First-principles data

| formula | space group | case | theory | wavenumber of the lowest-lying optical phonon at the Brillouin zone centre (negative if imaginary) [cm-1] | orientationally averaged electronic relative permittivity ε_r,∞ | static refractive index n(0) averaged over directions |
|---|---|---|---|---|---|---|
| Rb2BiSbO4 | C2 | +3% uniaxial strain along [100], other dimensions held | r2SCAN | 55.98 | 3.515 | 1.875 |